Computed values

Compound; Symmetry; Case; Functional; Remark; Result
Sr7Sb2O12(01-12); No. 155; -; r2SCAN; on (01−12), C next to Sr, H to O and Sr; "CH4 dissociation barrier starting from the gas-phase molecule at the r2SCAN level 0.29 eV; r2SCAN activation energy for dissociation of adsorbed CH4 0.56 eV; transition-state energy ETS for dissociative adsorption of CH4 (r²SCAN) 0.29 eV"
ordered GeSe1.5S0.5(101); No. 5; -; r²SCAN+rVV10; -; "E_vac − E_VBM (semilocal DFT) 6.11 eV; electron affinity at the semilocal level 4.21 eV"
VO2(B); C2/m; -; r²SCAN+U; -; "maximum magnetic moment on an individual atom 1.06 μB; magnetization 0.34 T; unsigned degree of spin polarisation at EF 100 %; energy of the lowest non-ferromagnetic order relative to the ferromagnetic state 7 meV per magnetic atom"
Sc3C2(010); No. 70; -; PBEsol; -; γ_surf 1.28 J m⁻²
NdHoB2N4; R32; (01-12) surface; r2SCAN; 4f levels left out; ionization potential (IP) 3.25 eV
CuNbF8; P-1; -; HSE06; -; "calculated smallest direct gap 3.89 eV; calculated Eg (with SOC) 3.84 eV"
Fr3WAsSe3; No. 62; -; r2SCAN; -; incompressibility 14 GPa
GdBi3O6; No. 15; -; r2SCAN; -; magnetization M 0.00 μB per atom